First-principles data

| Formula | Symmetry | Method | Result |
|---|---|---|---|
| AgHg2AlSe4 | I-42m | r²SCAN+rVV10 | volume 27 Å³/atom |
| Na2PtO2 | Immm, no. 71 | r2SCAN | bulk modulus 79 GPa |